Simulation summary

DFT-r2SCAN predicts that a (110)-oriented surface of tetragonal hafnium tantalum carbide HfTaC₂ in P4/nmm (11.3-Å-thick slab) (remark: doubtful) has a density of states within about 0.2 eV of the Fermi level of 0.256 states/eV per atom.

r²SCAN+SOC predicts that rhombohedral La-Au-Ag-Ga compound La₄AuAg₂Ga in R-3m has a density of states within about 0.2 eV of the Fermi level of 0.789 states/eV per atom.

DFT (LDA) gives a (110)-oriented surface of monoclinic Sc₆As₂S in C2/m (10.6-Å-thick slab) a density of states within about 0.2 eV of the Fermi level of 1.378 states/eV per atom.

vdW-DF3-opt1 gives a (001)-oriented surface of tetragonal W-Mo compound W₂Mo₅ in I4/mmm (11.0-Å-thick slab) (remark: doubtful) a density of states within about 0.2 eV of the Fermi level of 0.863 states/eV per atom.

GAM gives a slab cut parallel to the (11-20) plane of Pd-Ni compound PdNi (with a thickness of about 8 Å) a density of states within about 0.2 eV of the Fermi level of 1.675 states/eV per atom, a spin polarisation near the Fermi level of -80.15 % and a largest spin moment on one atom of 0.874 μB.

r²SCAN+SOC gives the (110) surface of Au8Ag in I4/mmm (12.2 Å film) a density of states within about 0.2 eV of the Fermi level of 0.310 states/eV per atom.

DFT-PBEsol gives a (11-20)-oriented surface of trigonal Mn-Fe-Ni compound MnFe₂Ni in P3m1 (7.3-Å-thick slab) (remark: doubtful) a density of states within about 0.2 eV of the Fermi level of 1.303 states/eV per atom, a spin polarisation near the Fermi level of -6.52 % and a largest spin moment on one atom of 3.316 μB.

WC predicts that a (110)-oriented surface of orthorhombic La-Rh-Au compound La₂Rh₂Au in Cmmm (7.6-Å-thick slab) has a density of states within about 0.2 eV of the Fermi level of 0.607 states/eV per atom.

DFT-HSE06 predicts that the (110) surface of Sc4TiAs5 in I4/m (11.9 Å film) has a density of states within about 0.2 eV of the Fermi level of 0.223 states/eV per atom.

DFT (LDA) gives orthorhombic La-Ir-In compound LaIrIn₂ in Cmcm a density of states within about 0.2 eV of the Fermi level of 0.526 states/eV per atom.

DFT-r2SCAN predicts that a slab cut parallel to the (100) plane of strontium gold phosphide SrAuP (≈8-Å-thick layer, indices in the ordered crystal's lattice basis) has a density of states within about 0.2 eV of the Fermi level of 0.374 states/eV per atom.

DFT-PBEsol gives a (10-10)-oriented surface of hexagonal titanium gallium arsenide Ti₆Ga₂As in P-62m (6.0-Å-thick slab) a density of states within about 0.2 eV of the Fermi level of 1.720 states/eV per atom.